{"compound": "neutral Ti atom interacting with a neutral Mo atom in vacuum", "system": "most stable electronic state found within the spin-unrestricted approach", "method": "scalar-relativistic CCSD(T)", "remark": "unlike r2SCAN's", "net number of unpaired spins (0.45 Å apart)": 0.00, "net number of unpaired spins (1.6 Å apart)": 0.00}
{"compound": "polar o-ZrO2 co-doped with cation-site Ga (6.25%) and anion-site F (3.12%)", "system": "σ = 0, single SQS configuration, Zr30Ga2O62F2", "method": "hybrid DFT (HSE06)", "remark": "not checked against measurements", "Hill bulk modulus [GPa]": 189, "Hill shear modulus [GPa]": 95}